Computed values

calcium scandium platinum germanide (Ca2ScPt7Ge3) [I-4m2, no. 119] | r2SCAN | plasma frequency 2.94 eV | rms Fermi velocity 4.56 ×10⁵ m/s | resistivity times mean free path 28.0 ×10⁻¹⁶ Ω m² | lowest plasma frequency 1.31 eV | highest plasma frequency 3.49 eV | resistivity times mean free path along best axis 20.2 ×10⁻¹⁶ Ω m²
intermetallic CaPd6Al4 [P-6m2, no. 187] | r2SCAN | plasma frequency 3.99 eV | rms Fermi velocity 5.94 ×10⁵ m/s | resistivity times mean free path 19.9 ×10⁻¹⁶ Ω m² | lowest plasma frequency 3.93 eV | highest plasma frequency 4.02 eV | resistivity times mean free path along best axis 18.0 ×10⁻¹⁶ Ω m²